At the PBEsol+D3 level, a slab model of the (010) surface of Al₂BAs₃ (about 11 Å thick (on the ordered crystal's own axes), with Sb for the outermost As) shows an electronic density of states near the Fermi level (within about 0.2 eV) of 0.186 states/eV per atom.
According to DFT-PBEsol, tetragonal BiSn₂Ga (space group I-42d) has an electronic density of states near the Fermi level (within about 0.2 eV) of 0.127 states/eV per atom.
At the DFT-r2SCAN level, tetragonal AlIr₄ (001) (space group I4/m) (9.6 Å film) shows an electronic density of states near the Fermi level (within about 0.2 eV) of 0.845 states/eV per atom.
According to DFT-r2SCAN, the (101) surface of Hf5Fe4Zn (space group P4/mmm) (12.2 Å film) has an electronic density of states near the Fermi level (within about 0.2 eV) of 0.626 states/eV per atom.
According to DFT (LDA), trigonal AgCo₂Ru (11-20) (space group P3m1) (3.9 Å film) has an electronic density of states near the Fermi level (within about 0.2 eV) of 1.490 states/eV per atom, a spin polarisation in the vicinity of the Fermi level of -36.03 % and a maximum site-projected spin moment of 1.908 Bohr magnetons.
At the DFT-PBEsol level, tetragonal AlCu₂Y₃ (110) (space group P4/mmm) (9.7 Å film) shows an electronic density of states near the Fermi level (within about 0.2 eV) of 0.908 states/eV per atom.
At the DFT-HSE06 level, the (001) surface of Ta11Ru (space group Immm) (13.7 Å film) shows an electronic density of states near the Fermi level (within about 0.2 eV) of 0.809 states/eV per atom.
At the r²SCAN+rVV10 level, monoclinic Ge₂Si₂C (010) (space group Cm) (5.4 Å film) shows an electronic density of states near the Fermi level (within about 0.2 eV) of 0.396 states/eV per atom.
At the HSEsol level, tetragonal Pd₅NbMg₄ (space group P4/mmm) shows an electronic density of states near the Fermi level (within about 0.2 eV) of 0.313 states/eV per atom.
According to DFT-PBEsol, monoclinic ordered Ba₀.₅Sr₁.₅Cu (110) (space group C2/m) (8.3 Å film) has an electronic density of states near the Fermi level (within about 0.2 eV) of 0.896 states/eV per atom.
According to DFT-PBEsol, tetragonal Ga₂ZnIr₃ (space group P4/mmm) has an electronic density of states near the Fermi level (within about 0.2 eV) of 0.187 states/eV per atom, a G_H of 101.6 GPa, a Hill-averaged Young's modulus of 267.8 GPa, an elastic tensor component C11 of 370.2 GPa, an elastic tensor component C12 of 185.8 GPa and an elastic tensor component C13 of 181.0 GPa.
According to DFT-HSE06, rhombohedral GaIn₈Mg₆ (0001) (space group R-3) (12.2 Å film) (remark: doubtful) has an electronic density of states near the Fermi level (within about 0.2 eV) of 0.300 states/eV per atom.
According to DFT-HSE06, tetragonal Nb₅Ta₄Ti (110) (space group P4/mmm) (9.3 Å film) has an electronic density of states near the Fermi level (within about 0.2 eV) of 1.050 states/eV per atom.
According to DFT-r2SCAN, a slab model of the (010) surface of Al₄AuPtBa₂ (about 8 Å thick (on the ordered crystal's own axes), with Sn for the outermost Al) (remark: doubtful) has an electronic density of states near the Fermi level (within about 0.2 eV) of 0.383 states/eV per atom.
According to DFT-PBEsol, the (11-20) surface of CoNi2InSb (space group P-6m2) (6.2 Å film) has an electronic density of states near the Fermi level (within about 0.2 eV) of 0.884 states/eV per atom.
According to DFT-r2SCAN, tetragonal WV (100) (space group P4/nmm) (9.2 Å film) has an electronic density of states near the Fermi level (within about 0.2 eV) of 1.012 states/eV per atom.
At the DFT-r2SCAN level, monoclinic Fe₄B₃ (001) (space group C2/c) (11.1 Å film) shows an electronic density of states near the Fermi level (within about 0.2 eV) of 0.487 states/eV per atom, a spin polarisation in the vicinity of the Fermi level of -14.11 % and a maximum site-projected spin moment of 2.697 Bohr magnetons.
According to DFT-PBEsol, orthorhombic SnFe₂PbO₆ (010) (space group Pmn2₁) (11.0 Å film) (remark: not the ground state) has an electronic density of states near the Fermi level (within about 0.2 eV) of 0.527 states/eV per atom, a spin polarisation in the vicinity of the Fermi level of -63.07 % and a maximum site-projected spin moment of 2.954 Bohr magnetons.
According to r²SCAN+SOC, tetragonal NbTaHf (100) (space group I4mm) (8.4 Å film) has an electronic density of states near the Fermi level (within about 0.2 eV) of 1.191 states/eV per atom.
At the DFT-HSE06 level, a slab model of the (0001) surface of Pd₃Hf (about 12 Å thick, with Ag for the outermost Pd) shows an electronic density of states near the Fermi level (within about 0.2 eV) of 0.282 states/eV per atom.
At the r²SCAN+SOC level, orthorhombic PtRhW (100) (space group Imm2) (6.8 Å film) shows an electronic density of states near the Fermi level (within about 0.2 eV) of 0.906 states/eV per atom.
According to DFT (LDA), rhombohedral Al₄AgYGe₂ (space group R-3m) has an electronic density of states near the Fermi level (within about 0.2 eV) of 0.203 states/eV per atom.
According to EV93, tetragonal Zn₂ScBa (110) (space group P4/mmm) (10.0 Å film) has an electronic density of states near the Fermi level (within about 0.2 eV) of 0.848 states/eV per atom.
According to DFT-r2SCAN, RhIn4 (space group P4/mmm) has an electronic density of states near the Fermi level (within about 0.2 eV) of 0.499 states/eV per atom.